With r²SCAN, we obtain for vacancy-assisted Ni migration in molybdenum nitride (Mo2N) (space group I4_1/amd) (substitutional on the Mo site, paired with V_Mo) (remark: not checked against measurements; the host's order may not be its lowest; the perfect host can distort, which makes this less sure; a lower path may be missing; activation energies built on it missed their lab check) a migration barrier (along [100]) of 2.61 eV, a upper bound on the migration barrier (in all three dimensions) of 2.62 eV and a top of the highest hop in which the guest moves (above the lowest guest-vacancy pair) of 0.71 eV.
Calculations on the first intermediate in the aqueous oxidation of the Ga-As bond of GaCl2(H2O)-AsH2 (a cluster model of GaAs) by Br2 (3 further explicit waters, etchant at 1 mol/L, multistep oxidation; at this point: with the bond whole and no new group other than water on the metal after the oxidant has split) with B3LYP-D4/C-PCM yield a Ga-As distance (bond to the leaving group) of 2.513 Å.
With harmonic transition-state theory on rev-vdW-DF2, we obtain for the elementary step CH3C(CH3)O* + * → CH3C(CH2)O* + H* on Cu(111) (remark: this method missed its lab check on barriers) a log10 of the forward rate constant in s⁻¹ (200 °C) of 3.5, a log10 of the forward rate constant in s⁻¹ (300 °C) of 5.0, a log10 of the forward rate constant in s⁻¹ (400 °C) of 6.1, a log10 of the backward rate constant in s⁻¹ (300 °C, per site at unit coverages) of 8.0 and a log10 of the reaction probability per collision from the gas (300 °C) of -7.8.
Calculations on the band of the bend of SiH bonded to two Ge and Si (2 modes per cell) at the reacting site after the step SiH2Cl2(g) → SiHCl2* + H* (at the two atoms of one dimer (bare Si and bare Si)) on clean Si0.5Ge0.5(001)-2×1 (2.5 nm² cell) with rev-vdW-DF2 (remark: not checked against measurements; the product may have lower forms) yield an infrared intensity (per cell, field normal to the surface) of 0.6 km/mol.